| formula | functional | closest atomic contact across the interface [angstrom] |
|---|---|---|
| orthorhombic ZnAs(100)/pyrochlore La2Sn2O7(100) stack | r²SCAN+rVV10 | 1.80 |